First-principles data

Q: What does r2SCAN meta-GGA give for a normal Si–Si bond in the vicinity of the Si0.5Ge0.5(001)/SiO2 interface (Si0.5Ge0.5 at the in-plane lattice constant of Si) (1.6 Å into the Si0.5Ge0.5 from interface 1, total charge 0, reaction: Si-Si + HF → Si-F + H-Si) (remark: one path at one site in one model; the products have a lower arrangement; only H's modes are counted; not checked against measurements)?
A: The ΔE_ZPE‡ (forward, H) is -0.142 eV, the forward-barrier shift from zero-point motion with deuterium is -0.100 eV, the zero-point energy correction to the reverse barrier for hydrogen is -0.098 eV, the zero-point vibrational energy correction to the reverse activation barrier, deuterium isotope is -0.070 eV, the ZPE correction to the reaction energy (H) is -0.043 eV and the difference in zero-point energy between products and reactants, with deuterium is -0.031 eV.

Task: estimate the r2SCAN meta-GGA result for O_i in a-In-Ga-Zn-O (In:Ga:Zn = 1:2:1) (remark: a learned potential made the glass; not checked against measurements, and a related check on crystals missed).
Answer: σ[ε(0/-2)], site-to-site 0.20 eV and site-to-site standard deviation of the charge transition level ε(0/-2) relative to the VBM 0.26 eV

Task: estimate the r2SCAN+rVV10 result for the reaction Si2H6(g) → SiH3* + SiH3* (dissociative adsorption; SiH3 goes to the Si atom and SiH3 to the Ge atom) at the two atoms of one dimer (bare Si and bare Ge) on otherwise H-covered Si0.75Ge0.25(001)-2×1, strained to the lattice of Si (−1.0%) (2.36 nm² cell) (remark: one random arrangement of the alloy).
Answer: formed Si-Si bond length in the final state (FS) 2.33 Å and new Si-Ge bond length in the product 2.37 Å

Q: What does r2SCAN meta-GGA give for an O atom (bonded to 3 In and 1 Zn; 3.63 Å from the defect) at an O vacancy holding one H (charge +1; as H on metal; the missing O was bonded to 1 In and 3 Zn; nearest metals Zn at 2.0 Å, In at 2.1 Å, Zn at 2.4 Å, Zn at 2.5 Å and Zn at 3.4 Å) in In-Ga-Zn oxide (amorphous, 3:1:2 metal atomic ratio) (remark: not checked against measurements; a learned potential made the glass; without the cell's charged background, about 0.2 eV higher per unit of positive charge; with the core hole its sign may differ)?
A: The initial-state O 1s core-level binding energy shift relative to the O average in the defect-free film is 0.25 eV and the O 1s BE shift (initial state only, same atom, defective minus pristine) is 0.13 eV.

Task: estimate the r2SCAN-D4//ωB97X-D3(BJ) result for the gas-phase dissociative ionization e⁻ + FeI3 → FeI2 + I⁺ + 2 e⁻ (remark: not checked against measurements; includes a large, rough spin-orbit shift).
Answer: thermodynamic energy threshold E_thr at 0 K 12.29 eV

Task: estimate the r2SCAN on r2SCAN+rVV10 geometries result for an I atom (bonded to 3 Mo of the surface) of reacted EtI (split into C2H5 (on Mo) and I (on Mo)) on clean Mo(110) (surface concentration Γ = 0.89 nm⁻²) (remark: other products may be lower).
Answer: ground-state Bader charge of I -0.47 e, Bader charge on core-ionised I, counting the hole's positive charge -0.10 e and Bader electrons gained by the adsorbate upon core-hole creation (overestimates the charge transfer) 0.65

Task: estimate the r2SCAN+rVV10 result for CO2 on clean Ru(0001) (molecularly adsorbed at 0.99 per nm²).
Answer: net Bader charge of the adsorbate -0.92 e and Δφ upon adsorption 0.36 eV

Task: estimate the ωB97M-V/C-PCM//B3LYP-D4 result for the aqueous cleavage of the Si-O bond of Si(OSiH3)2(SiH3)-OSiH3 (a cluster model of silicon's native oxide) by HF (3 further explicit waters, etchant at 1 mol/L, associative path) (remark: this method missed its lab check).
Answer: Δ‡G at 25 °C (greatest increase from the reactants or any preceding local minimum) 71.7 kJ mol⁻¹ and log10 of the Eyring rate constant per bond (s⁻¹) at 25 °C and 1 M etchant 0.2

Q: What does rev-vdW-DF2 give for the dissociation of adsorbed SiClOH into adsorbed OH and SiCl on Si-terminated hexagonal MoSi2(10-11) (remark: not checked against measurements)?
A: The ΔE_r (each adsorbed species calculated separately) is -0.20 eV.

Q: What does HSE06 on r2SCAN geometries (VASP) give for P-site Sb at the (111) ISF in GaP (space group F-43m, No. 216) (defect charge 0, its bulk site taken as zero) (remark: not checked against measurements)?
A: The E_site (hexagonal stacking, 0.4 Å from the fault midplane toward the anion face) is -0.036 eV and the segregation energy in a hexagonally stacked layer 2.8 Å from the fault centre towards the cation face is -0.028 eV.

Q: What does HSE06 on r2SCAN geometries give for a Zn atom (neighbours O at 1.85, 1.86 and 1.90 Å; nearest metal Ga at 3.10 Å; 2.3 Å from the defect) at an O vacancy (charge +2; the missing O was bonded to 2 Ga and 1 Zn; nearest metals Zn at 2.3 Å, Ga at 2.5 Å, Ga at 2.7 Å, In at 3.3 Å and Ga at 3.8 Å) in low-density a-InGaZnO4 (ρ = 5.24 g/cm³) (remark: such values missed their lab check; a learned potential made the glass; includes a lasting rearrangement of the glass)?
A: The C_Q (e²qQ/h) of ⁶⁷Zn is 57.5 MHz and the η_Q is 0.18.

Q: What does ωB97M-V//ωB97X-D3(BJ) give for the reaction RhF2Cl(g) + e⁻ → RhFCl⁺(g) + F(g) + 2e⁻ (remark: not checked against measurements; a ground state's spin is unsure)?
A: The thermodynamic energy threshold E_thr at 0 K is 13.33 eV.

Task: estimate the binary-encounter-Bethe (BEB) theory on Hartree-Fock orbitals with an ωB97M-V threshold result for gaseous Mo(O)Et (name: ethyloxomolybdenum) (remark: not checked against measurements; Hartree-Fock's electronic state may differ from DFT's).
Answer: σ_ion (total, electron impact, 8 eV) 0.108 Å², σ_ion (total, electron impact, 10 eV) 0.443 Å², σ_ion (total, electron impact, 12 eV) 0.957 Å², σ_ion (total, electron impact, 15 eV) 2.04 Å², σ_ion (total, electron impact, 20 eV) 4.46 Å² and σ_ion (total, electron impact, 30 eV) 7.93 Å²

Q: What does binary-encounter-Bethe (BEB) theory on Hartree-Fock orbitals with an ωB97M-V threshold give for gaseous As(tBu) (name: (tert-butyl)arsenic) (remark: not checked against measurements)?
A: The σ_ion (total, electron impact, 10 eV) is 0.572 Å², the σ_ion (total, electron impact, 12 eV) is 1.46 Å², the σ_ion (total, electron impact, 15 eV) is 2.93 Å², the σ_ion (total, electron impact, 20 eV) is 6.24 Å², the σ_ion (total, electron impact, 30 eV) is 10.9 Å² and the σ_ion (total, electron impact, 50 eV) is 14.4 Å².

Task: estimate the r2SCAN on r2SCAN+rVV10 geometries result for an S atom (bonded to H and C, and to Ti of the surface) of intact adsorbed HexSH on bare TiN (100) substrate (surface concentration Γ = 0.86 nm⁻²).
Answer: ground-state Bader charge of S -0.06 e, Bader charge on core-ionised S, counting the hole's positive charge -0.19 e and Bader electrons gained by the adsorbate upon core-hole creation (overestimates the charge transfer) 0.88

Task: estimate the r2SCAN meta-GGA result for a defect pair of substitutional Ge on the Ga site and substitutional C on the O site in beta-Ga2O3 (space group C2/m, No. 12) (q = -1, sites: O (4 Ga at 1.87–2.07 Å) and Ga (4 O at 1.84–1.87 Å)).
Answer: Bader charge of one Ga atom 3.2 Å from the defect center 1.91 e and average Bader charge of 3 O atoms 3.5 Å from the defect center -1.31 e

Q: What does r2SCAN on r2SCAN+rVV10 geometries give for an N atom (in C6H6N; bonded to H and C, and to Hf of the surface; accepting an H bond from O) of the adsorbed product of the step OH* + aniline → NHPh* + H2O on monoclinic HfO2(-111) hydroxylated to 2.3 bridged and 2.3 terminal OH groups/nm² (surface concentration Γ = 0.76 nm⁻²) (remark: the product may have lower forms)?
A: The ground-state Bader charge of N is -1.40 e, the Bader charge on core-ionised N, counting the hole's positive charge is -1.26 e and the Bader electrons gained by the adsorbate upon core-hole creation (overestimates the charge transfer) is 0.27.

Q: What does ωB97M-V//ωB97X-D3(BJ) give for the gas-phase reaction HF + cyclo[NHSiH2NHSiH2] → NH2SiH2NHSiH2F (second reactant: a molecular model of a silazane ring of two Si; surface modeled: silicon nitride)?
A: The κ_Eck at 100 °C for the highest-lying TS is 1.5, the κ_Eck at 200 °C for the highest-lying TS is 1.3, the κ_Eck at 300 °C for the highest-lying TS is 1.2 and the κ_Eck at 400 °C for the highest-lying TS is 1.1.

Task: estimate the r2SCAN on r2SCAN+rVV10 geometries result for one Xe atom in SiO2 (amorphous, densified) (most stable site in a single supercell, center 2.68 Å from the nearest unperturbed host atom, shortest guest–host distance d(Xe–O) = 3.12 Å) (remark: not checked against measurements; the glass is a bond-switching model).
Answer: gas insertion energy E_ins (w.r.t. the free gas, negative for binding) 0.55 eV

Q: What does RPBE on r2SCAN+rVV10 geometries give for one Au atom on unsupported monolayer 1H-MoS2 with a 21.8° tilt boundary of pentagon-heptagon pairs, S-S bonded (remark: not checked against measurements; a trap on the path costs more to leave)?
A: The energy barrier for passing through the monolayer from the landing site is 0.94 eV.

Task: estimate the transition-state theory on r2SCAN+rVV10 result for the reaction O-H* + HfCp(OMe)3 → O-Hf(OMe)3* + CpH (HfCp(OMe)3 = (cyclopentadienyl)trimethoxohafnium) on Mo native oxide, modeled as a-MoO3 with 4.1 OH/nm² (1.46 nm² surface unit cell, gas-phase pressure of 10 Pa) (remark: this method missed its lab check on sticking probabilities; includes a rearrangement of the surface; one patch of a glass that a learned potential made; with estimated vibrations).
Answer: log10 of the frequency factor for reaction of the adsorbed molecule in s⁻¹ at 250 °C 13.6 and log10 of the forward rate constant from the adsorbed state (s⁻¹) at 250 °C 4.5

Q: What does HSE06 on r2SCAN+rVV10 geometries give for an antiparallel bilayer of GaSe-type AlS on H-MoTe2 in AbA CbbC stacking (stacking written from the bottom layer up, anion sites capitalized, lattice mismatch fully accommodated by strain) (remark: not checked against measurements)?
A: The vacuum-aligned VBM at K (upper-side vacuum) is -5.135 eV, the layer-resolved VBM weight (layer 1, numbered bottom to top) is 100 %, the layer-resolved VBM weight (layer 2, numbered bottom to top) is 0.00 %, the M-valley conduction band edge E_c relative to the vacuum level on the upper side is -3.953 eV, the contribution of layer 1 from the bottom to the conduction band minimum is 3 % and the contribution of layer 2 from the bottom to the conduction band minimum is 97 %.

Q: What does PBE0-D3(BJ) on r2SCAN+rVV10 geometries give for the reaction Si-N + H2O → Si-OH + H-N of one molecule with one Si-N bond in amorphous phase of Si2N2O (for one representative 1.75 Å Si–N bond, attacked Si coordinated by 4 N, leaving N by 3 Si, at 109° and 121° to the breaking bond) (remark: barely checked against measurements; a learned potential made the glass; probably about 0.2 eV too low, to judge by coupled cluster on molecules; the attacked bond doesn't fully break)?
A: The E(TS) − E(free molecule) − E(empty glass) is 2.04 eV and the activation barrier ΔE‡ referenced to the molecule's most stable precursor state at the bond is 2.33 eV.

Q: What does r2SCAN+rVV10//rev-vdW-DF2 give for Ti(C6H6) adsorbed on Si-terminated C54-TiSi2(111) precovered with 17.6 Si per nm² (1.82 nm² cell) (remark: the same calculation in rev-vdW-DF2 missed its lab check on clean surfaces; the surface itself rearranges; the layer rearranges into a lower form than its reference; an adsorbed state may be short-lived; the layer is metastable)?
A: The formation energy, ΔE_form, using solid Ti, CH4 gas and H2 gas as references is 4.77 eV.

Task: estimate the r2SCAN+rVV10 result for one H2 molecule in F-doped silicon oxide (SiOF) with 7 at.% F (amorphous Si36F8O68 model) (lowest-energy interstitial site of one cell, centre 2.97 Å from the nearest pristine host atom, shortest contact with the host H···F 2.82 Å, static configuration) (remark: the glass is a bond-switching model).
Answer: guest harm. vib. freq. (highest, glass fixed) 4360 cm-1, ω_harm of the guest (2nd highest mode, fixed host) 200 cm-1, 3rd highest harmonic vibrational wavenumber of the guest in the rigid glass 150 cm-1 and 4th highest harmonic frequency of the guest (host atoms fixed) 130 cm-1

Task: estimate the r2SCAN meta-GGA result for vacancy-mediated Pd diffusion on the Cu sublattice in fcc Cu (path: the lowest for long-range travel) (remark: a rival form or path lies close; the same calculation in PBEsol missed its lab check).
Answer: lowest principal value of the elastic dipole difference, saddle point minus orientation-averaged ground state (positive = expansive) -3.2 eV, ΔP_2 (ΔP_1 ≤ ΔP_2 ≤ ΔP_3), principal values of the saddle-point elastic dipole minus the orientation-averaged ground-state dipole, positive = expansive 0.8 eV and ΔP_max, largest principal elastic dipole of the transition state after subtracting the orientation-averaged ground-state dipole (positive for dilatation of the crystal) 5.4 eV

Q: What does r2SCAN with half a core hole give for an O atom (neighbours Ga at 1.82 Å (which has 4 O), Zn at 1.95 Å (4 O), Zn at 1.99 Å (4 O); 2.77 Å from the defect) at an O vacancy (charge +2; the missing O was bonded to 1 In, 2 Ga and 1 Zn; nearest metals Zn at 2.3 Å, In at 2.6 Å, Ga at 2.8 Å, Ga at 2.9 Å and Ga at 3.1 Å) in In-Ga-Zn oxide (amorphous, 1:3:6 metal atomic ratio) (1 eV broadening applied, energy calibrant: measured ZnO peak) (remark: not checked against measurements; a learned potential made the glass)?
A: The O K-edge XAS peak cross-section (1st of 3 peaks) is 1.19 Mb, the cross section at the 2nd of 3 maxima in the O K-edge NEXAFS is 1.18 Mb and the O K-edge XANES peak cross-section (peak 3 of 3) is 0.48 Mb.

Task: estimate the rev-vdW-DF2 result for the surface species SiH2OCH(CH2N(CH3)2)(CH3) on mixed-terminated (Ni/Si) NiSi(111).
Answer: adsorbate C–O bond length 1.46 Å, adsorbate O–Si bond length 1.80 Å and d_max(Si-H) within the adsorbate 1.51 Å

Q: What does r2SCAN+rVV10 give for a ferroelectric o-phase (Pca21) Hf0.5Zr0.5O2 (001) layer between two grounded Mo (110) contacts (8 cation planes thick, ordered alloy, bcc Mo strained to fit the film, abrupt single-domain model, polarization counted from cubic fluorite, polarized from bottom to top, with one O vacancy in the outermost layer at the top interface, one per 79 Å², neutral cell) (remark: not checked against measurements)?
A: The ΔE_vac (ref. O2, 0 K, uncorrected) is 4.32 eV, the Bader electron transfer ΔN (defect → bottom-electrode atoms) is -0.02 and the net electrons gained by the top electrode's host atoms from the defect (QTAIM) is 0.92.

Task: estimate the ωB97M-V/SMD//B3LYP-D4 result for SiF3–CH3 + HF (aqueous Si–C cleavage, low-k organosilicate cluster model) (1 M etchant, 6 more waters treated explicitly, associative channel) (remark: this method missed its lab check).
Answer: Δ‡G at 25 °C (greatest increase from the reactants or any preceding local minimum) 140.1 kJ mol⁻¹, log10 of the Eyring rate constant per bond (s⁻¹) at 25 °C and 1 M etchant -11.7 and common logarithm of the per-bond second-order rate constant k_2 in L mol⁻¹ s⁻¹ (Eyring theory, 25 °C, infinite dilution) -11.7

Task: estimate the r2SCAN with HSE06 band edges result for substitutional Cr on the Si site in zinc-blende Ge0.5Si0.5 (space group F-43m, No. 216) (remark: a further charge may be stable; this method missed its lab check).
Answer: most positive stable charge 0.00 e and minimum stable charge state -1 e

Q: What does ωB97M-V/SMD//B3LYP-D4 with 12 explicit outer waters give for [Ga(H2O)6]³⁺(aq) + C4H5NO4²⁻(aq) ⇌ [Ga(C4H5NO4)(H2O)3]⁺(aq) + 3 H2O (ligand, in any protonation state: iminodiacetate) (remark: this method missed its lab check; the method's mean absolute error on like measurements is 1.8 log units; a structure keeps a stray imaginary mode)?
A: The log10 of the stability constant at 25 °C is 17.9 and the standard reaction free energy ΔG° at 25 °C is -102.0 kJ mol⁻¹.